DFT results

Formula; Case; Method; Remark; Result
elementary step SiH₃N(CH₃)₂* + * → N(CH₃)₂* + SiH₃* on Si-terminated TiSi₂(111) in the C54 phase; -; optB88-vdW//rev-vdW-DF2; not checked against measurements; ΔE_r (each adsorbed species calculated separately) -0.05 eV
acac* + CH₃CH₂OH* → Hacac* + CH₃CH₂O* on Ir(111); Hacac: acetylacetone (enol), acac: acetylacetonate; RPBE//rev-vdW-DF2; not checked against measurements; ΔE_r (each adsorbed species calculated separately) 0.44 eV
a-SiO₂ with an OH site density of 4.1 sites/nm²; reaction O-H* + hexyne → O-(hexyne·H)* (hexyne = 3-hexyne), 1.45 nm² cell; optB88-vdW//r2SCAN+rVV10; "not checked against measurements; one patch of a glass that a learned potential made; the slab has a lower form"; ΔE, separated reactants → adsorbed products, annealed surface -1.63 eV
otherwise clean Si(001)-2×1; "reaction SbH* → Sb* + H* (decomposition of an adsorbed fragment; the group's H moves to a surface Si atom that is two bonds from its site) bridging the two atoms of one dimer (Si and Si), 2.36 nm² cell"; rev-vdW-DF2//r2SCAN+rVV10; not checked against measurements; reaction energy ΔE -0.44 eV
reaction Sc(acac)* → Sc* + acac* on Al/Sc-terminated Al3Sc(111); acac: acetylacetonate; RPBE//rev-vdW-DF2; this method puts whole depositions too far uphill; ΔE_r (each adsorbed species calculated separately) 1.90 eV
splitting of Al(CH₃)₂* into co-products Al(CH₃)* and CH₃* on the (110) face of molybdenum; -; r2SCAN+rVV10//rev-vdW-DF2; this method puts whole depositions too far uphill; ΔE_r (each adsorbed species calculated separately) -0.75 eV
CH₃O(ads) → HCHO(ads) + H(ads) on CoAl(110) with mixed Al/Co termination; -; r2SCAN+rVV10//rev-vdW-DF2; "not checked against measurements; the slab's lower magnetic state isn't used"; ΔE_r (each adsorbed species calculated separately) -0.27 eV
reaction Ru(dmpd)* + H* → Ru* + Hdmpd* on Ru(10-15); Hdmpd: 2,4-dimethyl-1,3-pentadiene, dmpd: 2,4-dimethylpentadienyl; RPBE//rev-vdW-DF2; this method puts whole depositions too far uphill; ΔE_r (each adsorbed species calculated separately) 0.20 eV
clean α-Al₂O₃(0001); "etch step *OH + *OH → *O + H2O(g) (H2O forming from OH and a neighbouring OH; once the site has reacted with 2 HF), 1.37 nm² cell"; RPBE//r2SCAN+rVV10; "not checked against measurements; other bonds change too; the initial surface may have a lower form"; energy change of the step to separated products, at the best site found 1.66 eV
Ti(NH₃)Br₄*-to-Ti(HBr)(NH₂)Br₃* step over the N/Ti-terminated TiN(100) facet; -; r2SCAN+rVV10//rev-vdW-DF2; "this method puts whole depositions too far uphill; a bond is so stretched that an adsorbate may be little more than its pieces"; ΔE_r (each adsorbed species calculated separately) 1.49 eV
the reaction cyclo[CH(O)CH2CH2CHCHCH2CH2CH]* + O* → cyclo[CCH2CH2CH(O)CHCH2CH2CH]* + OH* on Rh(211); -; RPBE//rev-vdW-DF2; not checked against measurements; ΔE_r (each adsorbed species calculated separately) -0.35 eV
bare β-Si3N4(0001); reaction InMe3 → InMe2* + Me* (dissociative adsorption), 1.50 nm² cell; HSE06-D3(BJ)//r2SCAN+rVV10; "not checked against measurements; other bonds change too"; reaction energy relative to the separated reactants -6.14 eV